Simulation summary

[DFT (PBE)] La5V2Ru3 (space group I2_13): lattice constant a = 9.996 Å
[DFT (PBEsol)] CsCdSb (space group P4/nmm): elastic constant C33 = 26.25 GPa, elastic constant C44 = 6.47 GPa, Poisson's ratio (Hill average) = 0.271, longitudinal speed of sound in a polycrystal = 2.401 km/s, transverse speed of sound in a polycrystal = 1.345 km/s, elastic Debye temperature = 135.8 K